r2SCAN+rVV10 gives Na2SnTeO6 [P6322] an enthalpy of formation of -1.73 eV atom⁻¹.